Ga4Al3As7 (R3m) (R3m order with 43% unlike pairs) was studied in GFN1-xTB (tight binding), where its energy relative to the R3m ordering with 14% unlike pairs equals -14.29 meV/atom.

orthorhombic TiMoCu6 (No. 25) was studied in PET-OMAD-S (machine-learned potential), where its shear modulus (VRH average) equals 66.20 GPa, its E_Hill equals 174.9 GPa, its isotropic Poisson ratio (VRH) equals 0.321, its polycrystalline longitudinal sound velocity equals 5.346 km s⁻¹, its transverse sound velocity v_t of the polycrystalline aggregate equals 2.746 km s⁻¹ and its θ_D from elastic constants equals 395.4 K.

rhombohedral PbHgS2 (No. 160) was studied in PBE+D3 (remark: doubtful: the cell is unstable against strain in DFT), where its elastic constant C11 equals 23.04 GPa, its elastic constant C12 equals 14.06 GPa, its elastic constant C13 equals -2.89 GPa, its elastic constant C33 equals 71.87 GPa and its elastic constant C44 equals -26.13 GPa.

orthorhombic Cs2ZnS2 (No. 72) (+3% biaxial strain in the (001) plane) was studied in PBE, where its volume per atom equals 34.8 Å³/atom.

Within PBEsol, tetragonal Cd3Cu3P4 (No. 111) (remark: doubtful: it includes the strain energy of another functional's geometry) is found to have a formation energy of 0.18 eV per atom.

ScTaO4 (Cmc21) (at 15 GPa) was studied in PBE, where its calculated lowest direct band-gap energy E_dir equals 3.819 eV.

Within PBE, BaPbAl4Te8 (P422) is found to have a formation energy of -0.66 eV per atom.

tetragonal Mg3Cu2O5 (No. 139) was studied in PBE, where its lowest zone-center optical phonon frequency (negative if imaginary) equals 114.1 1/cm.